Simulation summary

YbSbO4 (I41/amd)
functional: PBEsol
lowest optical phonon at the zone centre (negative if imaginary): 49.57 cm⁻¹

CaGaPt₂Zn (#129)
functional: PET-OMat-S (machine-learned potential)
lowest optical phonon at the zone centre (negative if imaginary): 43.81 cm⁻¹

AgInSn (#160)
functional: PET-OMAD-S (machine-learned potential)
remark: doubtful: it relaxed to a cell whose proportions differ from the given one's by over 8%
lowest optical phonon at the zone centre (negative if imaginary): 38.36 cm⁻¹

Hg3ZnS2Se2 (P3m1)
functional: MACE-MPA-0 (machine-learned potential)
lowest optical phonon at the zone centre (negative if imaginary): 19.20 cm⁻¹

BrHN₂Sr₄ (#166)
functional: SevenNet-l3i5 (machine-learned potential)
lowest optical phonon at the zone centre (negative if imaginary): 38.75 cm⁻¹

As2SeTe2 (R-3m)
functional: LDA
lowest optical phonon at the zone centre (negative if imaginary): 56.66 cm⁻¹

Ba₂CaSe₃ (#164)
functional: PBEsol
lowest optical phonon at the zone centre (negative if imaginary): 63.43 cm⁻¹
mean electronic relative permittivity: 5.717
long-wavelength refractive index (mean over directions): 2.391
birefringence (extraordinary less ordinary index): 0.018

CaSn₄Sr (#10)
functional: MACE-MPA-0 (machine-learned potential)
lowest optical phonon at the zone centre (negative if imaginary): 16.33 cm⁻¹

InPd₂Te (#187)
functional: PBEsol
lowest optical phonon at the zone centre (negative if imaginary): 96.94 cm⁻¹

Ru6Al4CuNi (P3m1)
functional: PET-OMat-S (machine-learned potential)
lowest optical phonon at the zone centre (negative if imaginary): 26.91 cm⁻¹

VPO₅ (oxovanadium(V) phosphate) (#135)
functional: r2SCAN
lowest optical phonon at the zone centre (negative if imaginary): -34.80 cm⁻¹
mean electronic relative permittivity: 3.810
long-wavelength refractive index (mean over directions): 1.952
birefringence (extraordinary less ordinary index): 0.164

IrCo4Ag (P3m1)
functional: MACE-MPA-0 (machine-learned potential)
lowest optical phonon at the zone centre (negative if imaginary): 43.24 cm⁻¹